First-principles data

Formula, Symmetry, System, Functional, Result
Sc₅Te₄, I4/m, (110) face, RPBE, non-dissociative CO₂ adsorption energy with the RPBE functional -1.61 eV
Ag₈Hg₁₆PdIn₇Se₃₂, P1, -, r2SCAN+rVV10, largest local moment 0.75 Bohr magnetons; spontaneous magnetization 0.00 T; absolute value of the spin polarization at EF 0.00 %; FM stabilisation energy against the most favourable competing order -25 meV per magnetic atom